Calculated properties

GGA-PBE predicts that Pb2Sn4SSe5 [Cm, monoclinic] (-1.5% uniaxial strain along [001]) has a volume of 28 Å³ per atom.

r²SCAN gives ErRh3C [Pm-3m] a largest spin moment on one atom of 2.949 μB.

GGA-PBEsol predicts that Li4ScNbN4 [P2/m, monoclinic] (-1% uniaxial strain along [100]) has a mean electron mass of 0.59 electron masses.

GGA-PBEsol predicts that CdHgSSe [R3m, rhombohedral] (+1.6% uniaxial strain along [0001]) has an energy relative to the unstrained cell of 1.346 meV/atom and a uniaxial stress, positive in tension of 1.019 GPa.

GGA-PBE predicts that ZnSnO2 [Pm, monoclinic] (+1.5% biaxial strain in the (001) plane) has a longest distance from O to its first shell of neighbours of 2.240 Å and a strain normal to the (001) plane of -1.787 %.

GGA-PBEsol predicts that alpha-tin has a Vickers hardness (empirical estimate) of 3.301 GPa, a longitudinal speed of sound in a polycrystal of 3.556 km/s, a transverse speed of sound in a polycrystal of 1.972 km/s and an elastic Debye temperature of 199.8 K. Measurements on Sn (Fd-3m) find a Debye temperature of 210 K (gray). Measurements on Sn (I41/amd) find a Vickers hardness of 5 kgf/mm², or 0.049 GPa (typical value), a longitudinal speed of sound of 3.32 km/s (298 K) and a transverse speed of sound of 1.67 km/s (293 K, isotropic solid).

r²SCAN gives TiSn3Te8 [R-3m, rhombohedral] a volume of 33 Å³ per atom.

DFT-LDA predicts that ordered LiCl0.5I0.5 [R-3m, rhombohedral] (-1.2% biaxial strain in the (10-10) plane) has a lowest optical phonon at the zone centre (negative if imaginary) of 78.45 cm⁻¹ and a mean electronic relative permittivity of 3.969.

SevenNet-l3i5+D3(BJ) (machine-learned potential) gives LiBGeO4 [I-4, tetragonal] an energy of formation of -2.1 eV per atom.

PET-OMAD-S (machine-learned potential) gives PbGe9 [Cm, monoclinic] a volume of 24 Å³ per atom.

PET-OMat-S (machine-learned potential) gives TiMo3Fe8 [P3m1, trigonal] a bulk modulus of 164 GPa.

PBE+D3(BJ) gives VMoSe3S [P3m1, trigonal] (at 2 GPa) a density of states at the Fermi level of 0.265 states/eV per atom, a spin polarisation near the Fermi level of -24.73 % and a largest spin moment on one atom of 0.707 μB.

DFT-LDA predicts that ordered InSe0.5S0.5 [R3m, rhombohedral] (remark: doubtful: it includes the strain energy of another functional's geometry) has an energy of formation of -0.5 eV per atom.

HSE gives BaPbTi2O6 [Pmm2, orthorhombic] a calculated band gap of 3.3 eV.

r²SCAN gives Sr2RuO2S2 [Imm2] (-1% biaxial strain in the (001) plane) (remark: doubtful: the average over energy may be far from the value at the Fermi level itself, and can even change the other way) a density of states within about 0.2 eV of the Fermi level of 0.387 states/eV per atom.

r²SCAN gives VMoO5 (vanadyl molybdate) [I4mm, tetragonal] (on the lattice of HfMoO5) a density of states within about 0.2 eV of the Fermi level of 0.375 states/eV per atom.

r²SCAN predicts that KScSn2O6 [Amm2] (at 4 GPa) has a lattice constant a of 7.993 Å, a lattice constant b of 5.593 Å, a lattice constant c of 5.785 Å, a density of 5.361 g/cm³, a mean distance to the nearest neighbour of 2.082 Å and a shortest distance from Sc to its first shell of neighbours of 2.021 Å.

WC gives B2AsSb [P3m1, trigonal] an elastic constant C33 of 299.8 GPa, an elastic constant C44 of 81.45 GPa, a Poisson's ratio (Hill average) of 0.158, a Vickers hardness (empirical estimate) of 14.94 GPa, a longitudinal speed of sound in a polycrystal of 6.576 km/s and a transverse speed of sound in a polycrystal of 4.193 km/s.

GGA-PBEsol predicts that La2IrSn4 [Amm2, orthorhombic] has a volume of 26 Å³ per atom.

rVV10 predicts that ZnSiSe3 [Cm] (at 1.5 GPa) has a lattice constant a of 14.42 Å, a lattice constant b of 3.600 Å, a lattice constant c of 9.037 Å, a density of 4.698 g/cm³, a mean distance to the nearest neighbour of 2.392 Å and a shortest distance from Si to its first shell of neighbours of 2.300 Å.

GGA-PBE predicts that AuSbTe2 [R3m, rhombohedral] has an energy of formation of 0.1 eV per atom.

GGA-PBE predicts that TiCuAl [P3m1, trigonal] has a volume of 15 Å³ per atom.

GGA-PBE predicts that HfVGa4 [Pmmm, orthorhombic] has a density of states within about 0.2 eV of the Fermi level of 0.505 states/eV per atom, a spin polarisation near the Fermi level of 15.09 % and a largest spin moment on one atom of 0.826 μB.

GGA-PBE gives GeSi2N4 [Cc, monoclinic] (-3% biaxial strain in the (001) plane, other dimensions held) (remark: doubtful) a hole mass (harmonic mean over directions) of 1.293 m_e.